DFT results

Compound  Case  Theory  Hirshfeld charge on Si [e]  q<sub>min</sub> (Hirshfeld, one OMe ligand) [e]  Highest charge on one methoxido ligand from Hirshfeld population analysis [e]  Total Hirshfeld charge of the acac fragment [e]  Hirshfeld spin on Si  Lowest sum of Hirshfeld atomic spin populations over one methoxido ligand
gaseous Si(OMe)3(acac)⁺  doublet, cation of: (acetylacetonato)trimethoxysilane  ωB97X-D3(BJ)  0.55  -0.09  0.32  0.31  0.01  0.03